First-principles data

Task: estimate the HSE06 result for orthorhombic SrMoO₃ (+6.75% shear, axes [100] and [001]).
Answer: density of states within about 0.2 eV of the Fermi level 0.322 states/eV per atom, energy relative to the unstrained cell 18.34 meV/atom and shear stress 6.465 GPa